Calculated properties

Compound; Symmetry; Case; Functional; Remark; Result
NbMoN2; P63/mmc, no. 194; (11-20) slab, 7.2 Å slab; PBEsol; doubtful: it includes the strain energy of another functional's geometry; surface energy 3.0 J m-2
Sr3Ir2O7; Ccce; neutral Ir vacancy, 48-atom cell, from the pure elements; r2SCAN; -; formation enthalpy 1.9 eV